With r2SCAN, we obtain for orthorhombic Sn₂Si₂Ge₃C (space group Cmm2) (remark: doubtful: two programs disagree under PBEsol) a mixing enthalpy with respect to Cmm2 Sn₂Si₅C and Cmm2 Sn₂Ge₅C of -32.06 meV per atom.